Task: estimate the PET-MAD-S 1.6 (machine-learned potential) result for Cu8Pt (space group I4/mmm).
Answer: bulk modulus 145 GPa

Task: estimate the HISS result for the (010) face of MgSiPAs (space group Cc) (film 4.1 angstroms in thickness) (remark: doubtful: it includes the strain energy of another functional's geometry).
Answer: E_surf 0.73 J m-2